formula & space group & theory & phonon-limited in-plane resistivity ρ_ab at 300 K [μΩ·cm] & c-axis electron-phonon resistivity at 300 K [μΩ·cm] & EPC constant λ & electron MFP at 300 K [nm] & measured \\
\hline
Sn2Au & R-3m & DFT-PBEsol & 14.51 & 18.68 & 0.708 & 6.840 & Sn2Au (Pbca): resistivity = 33.3 μΩ cm (298 K) \\
Ru2CaSiGe & I4mm & DFT (r2SCAN) & 18.30 & 45.88 & 0.184 & 11.18 & - \\
Pd2CaSrSi2 & P4mm & DFT (r2SCAN) & 32.99 & 91.81 & 0.638 & 3.997 & - \\
CuSrGe & P6_3/mmc & DFT-PBEsol & 20.55 & 333.9 & 0.458 & 5.160 & - \\